Computed values

When a (100)-oriented HgCd2Te3 surface (Pmn21) (film thickness 9.2 Å) is calculated with r2SCAN+rVV10, the surface energy is 0.32 J/m².
When a S dopant on an O site (site 1 of 2) in CuIr2O6 (P42/mnm) (sublattice concentration 1/24) is calculated with r2SCAN, the substitution energy is 1.90 eV.
When a neutral Zr vacancy (next to 3 Se and 3 Te) in PtZrSe2Te2 (P3m1) (periodic cell with 36 atoms) is calculated with r2SCAN, the density of states within about 0.4 eV of the Fermi level is 0.297 states/eV per atom.
We ran PBEsol on a (10-10)-oriented hexagonal Laves phase Os2Gd surface (film thickness 13.7 Å) and found that its density of states within about 0.2 eV of the Fermi level is 1.154 states/eV per atom, its spin polarisation near the Fermi level is 3.00 % and its largest spin moment on one atom is 7.040 μB.
We ran HSE06 on La3Ag2NiGa2Sn (Amm2) and found that its volume is 23.3 Å³ per atom.
When a La dopant on a Ba site (18-fold site) in Ga5Ba3 (P63/mmc) (sublattice concentration 1/12) is calculated with HSE06, the substitution energy is 0.53 eV.
In the lab, undoped MgGeP2 (sphalerite, F-43m) shows a band gap of 2.0 eV. We ran r2SCAN on an As dopant on a Ge site in MgGeP2 (I-42d) (sublattice concentration 1/8) and found that its theoretical widest gap near the Fermi level is 1.074 eV and its theoretical gap between filled and empty levels is 0.000 eV.
When a neutral Hg vacancy (site 3 of 4) in CdHg4Zn3S8 (P3m1) (48-atom cell) is calculated with r2SCAN (remark: doubtful: the moment doesn't fit the electron count, so bands are partly filled on this k-mesh), the net spin moment of the cell is 1.249 μB and the largest spin moment on one atom is 0.190 μB.
When the (100) surface of BaUTe4 (C2/m) (18.4 Å film) is calculated with PBEsol, the mean distance to the nearest neighbour is 3.069 Å, the distance between the film's outermost nuclei is 16.13 Å and the shortest distance between two atoms is 2.811 Å.
When I substituting for Se (next to 1 Cd and 3 Mg) in MgCdZnSe3 (P3m1) (1 in 12) is calculated with r2SCAN, the lattice constant a is 4.244 Å, the lattice constant c is 10.43 Å, the mean distance from the doped site to its 4 nearest neighbours is 2.977 Å and the change in volume per atom is 4.652 %.
When Ni9NbTi2Zr3 (Cm) is calculated with PBEsol, the volume is 13.6 Å³ per atom.
We ran r2SCAN+D3(BJ) on a neutral P vacancy (site 3 of 4) in Al3In3P4As2 (P3m1) (periodic cell with 36 atoms) (remark: doubtful) and found that its net spin moment of the cell is 1 μB.
When a Sn dopant on a Sb site in Cu3SbSe4 (P-43m) (sublattice concentration 1/4) is calculated with r2SCAN+SOC, the density of states within about 0.4 eV of the Fermi level is 0.427 states/eV per atom.
We ran PBEsol on a Sn dopant on a Sb site (site 2 of 2) in ordered Cs0.5Na0.5MgSb (P4mm) (sublattice concentration 1/8) (remark: doubtful) and found that its net spin moment of the cell is 0.293 μB and its largest spin moment on one atom is 0.068 μB.
We ran TASK on a Se dopant on a P site in GaBaP2O8 (C2/m) (sublattice concentration 1/8) (remark: doubtful: the average over energy may be far from the value at the Fermi level itself, and can even change the other way) and found that its density of states within about 0.4 eV of the Fermi level is 0.620 states/eV per atom.
We ran HSE06 on the (101) surface of Mg2Zr2Zn (I4/mmm) (9.3 Å film) (remark: doubtful: it includes the strain energy of another functional's geometry) and found that its surface energy is 1.64 J/m².
When neutral Al on the Ni site in D019 AlNi3 (periodic cell with 24 atoms) is calculated with r2SCAN, the mean outward shift of the defect site's first shell of neighbours is 0.019 Å and the largest shift of a host atom is 0.116 Å.
When a P dopant on an As site in Nb2BAs (P63/mmc) (sublattice concentration 1/8) is calculated with PBEsol, the density of states within about 0.4 eV of the Fermi level is 0.297 states/eV per atom.
When a neutral Na vacancy in Li4NaNBr2 (R-3m) (periodic cell with 32 atoms) is calculated with r2SCAN (remark: doubtful: the moment doesn't fit the electron count, so bands are partly filled on this k-mesh), the net spin moment of the cell is 0.778 μB and the largest spin moment on one atom is 0.188 μB.
We ran r2SCAN on Sc6Al2PO11 (P1) (middle pair) and found that its interaction energy of the pair (negative for attraction) is -3.253 eV.
When Ga2La (P6/mmm) is calculated with SevenNet-0 (machine-learned potential), the elastic constant C44 is 18.13 GPa, the Poisson's ratio (Hill average) is 0.378, the longitudinal speed of sound in a polycrystal is 3.740 km/s, the transverse speed of sound in a polycrystal is 1.657 km/s and the elastic Debye temperature is 192.8 K.
We ran PBEsol on ordered Hf0.5Ti1.5Pt3Ni3 (Fmm2) and found that its volume is 13.4 Å³ per atom.
We ran PBEsol on a (100)-oriented AgIrGe2 surface (Pmn21) (film thickness 5.5 Å) and found that its work function is 4.36 eV.
When a neutral H interstitial in ordered Sc2Cd0.5Zn0.5O4 (F-43m) (28-atom supercell, elemental reference states) is calculated with HSE06 (remark: doubtful: it includes the strain energy of another functional's geometry), the formation energy is 2.48 eV.
When WNbTa6C4N4 (Fmm2) is calculated with PET-OMAD-S (machine-learned potential), the transverse speed of sound in a polycrystal is 3.635 km/s and the elastic Debye temperature is 542.6 K.
We ran EAM (force field) on Zr4Cu3 (I4/mmm) and found that its lowest optical phonon at the zone centre (negative if imaginary) is 64.04 cm⁻¹.
When a Ta dopant on a Sn site in a sheet of SnTeS4 (sublattice concentration 1/12) is calculated with r2SCAN+rVV10, the net spin moment of the cell is 1 μB and the largest spin moment on one atom is 0.300 μB.
When a (101)-oriented Sn4Fe surface (P4/mcc) (film thickness 8.5 Å) is calculated with HSE06 (remark: doubtful: it includes the strain energy of another functional's geometry), the surface energy is 0.04 J/m².
We ran PET-OMat-S (machine-learned potential) on ordered ZrTa0.5Nb0.5Ni2Ge4 (I4mm) and found that its shear modulus (Hill average) is 68.28 GPa, its Young's modulus (Hill average) is 175.2 GPa, its highest zone-centre vibration of the computed cell is 268.3 cm⁻¹, its energy of mixing from ZrNbNi2Ge4 and ZrTaNi2Ge4 in the P4mm structure is 0.521 meV/atom, its Poisson's ratio (Hill average) is 0.283 and its longitudinal speed of sound in a polycrystal is 5.172 km/s.
When Al5RhRu4 (P4/m) is calculated with SevenNet-l3i5 (machine-learned potential), the volume is 13.5 Å³ per atom.
When MoTaZr2C4 (R3m) is calculated with HISS, the density of states within about 0.2 eV of the Fermi level is 0.230 states/eV per atom.
We ran PBEsol on a (100)-oriented ZnRhSr surface (P4/nmm) (film thickness 9.0 Å) and found that its surface energy is 0.94 J/m².